Calculated properties

formula	symmetry	method	mean atomic volume [Å³ per atom]
Sr2Au2Bi	P4/mbm	HSEsol	27.8
RuYF₆	R-3m	GGA-PBEsol	11.5